DFT results

Ba2Cu3O4Cl2 (I4/mmm) by r²SCAN => stiffness coefficient c11 181 GPa, stiffness coefficient c12 76.5 GPa, stiffness coefficient c13 30.0 GPa, stiffness coefficient c33 39.5 GPa, stiffness coefficient c44 15.8 GPa, stiffness coefficient c66 34.8 GPa